First-principles data

[PET-OMAD-S (machine-learned potential)] Zn3PAs (Cmme, no. 67): average volume per atom = 19 Å3/atom